Computed values

According to PBEsol on HSE06 geometries, an In-vacancy complex (V$_{Ge}$–In$_{Ge}$) in diamond-cubic germanium (Fd-3m) (at the measured lattice, charge 0, spin 1/2, about C2h symmetry, nucleus: Ge with 4 Ge at 2.45 to 2.49 Å, 2.49 Å from the atom with the most spin, mean of 2 alike) (remark: probably depends on the cell's size; sensitive to the k-mesh; rough, as it's sensitive to the k-mesh; the isotropic part lacks core polarization) has an isotropic ⁷³Ge hyperfine coupling a of -5.36 MHz and an axial ⁷³Ge hyperfine coupling b (A∥ = a + 2b) of -0.10 MHz.
At the r²SCAN on HSE06 geometries level, the Y-N pair (Y$_{Ge}$–N$_{O}$) in alpha-quartz germanium(IV) oxide (charge +1, spin 1/2, about C1 symmetry, nucleus: Ge with 4 O at 1.70 to 1.84 Å, 2.73 Å from the atom with the most spin) (remark: a lower, rearranged state exists; the isotropic part lacks core polarization) shows an isotropic ⁷³Ge hyperfine coupling a of 6.91 MHz and an axial ⁷³Ge hyperfine coupling b (A∥ = a + 2b) of -0.28 MHz.
According to DD-PBE0 on HSE06 geometries, Ag at the Si position in zincblende Si$_{0.5}$Ge$_{0.5}$ (F-43m) (an ordered alloy, charge -2, spin 1/2, about C1 symmetry, nucleus: Ge with 3 Si at 2.37 to 2.39 Å and 1 Ag at 2.49 Å, with the most spin) (remark: the isotropic part lacks core polarization) has an isotropic ⁷³Ge hyperfine coupling a of -72.1 MHz and an axial ⁷³Ge hyperfine coupling b (A∥ = a + 2b) of -11.8 MHz.